{"formula": "MnCo3PbGa3", "sg": "R3", "case": "under biaxial strain of -1% in the (0001) plane", "xc": "DFT-PBEsol", "maximum local spin moment [Bohr magnetons]": 2.995, "strain-induced change in total energy [meV/atom]": 1.310, "average in-plane normal stress (+ tensile, − compressive) [GPa]": -1.508}